DFT results

r2SCAN+rVV10 gives a Hf atom (in C6H18HfN3; bonded to 3 N, and to Ge of the surface) of the adsorbed product of the step Ge-H* + Hf(NMe2)4 → Ge-Hf(NMe2)3* + HNMe2 on Ge(111), with one H on each top Ge atom (coverage 0.80 per nm²) (remark: the product may have lower forms) a Hf–N bond length of 2.01 Å, a Hf–Ge(surf) bond length of 2.80 Å and a vertical position with respect to the top non-H surface atom prior to adsorption of 3.1 Å.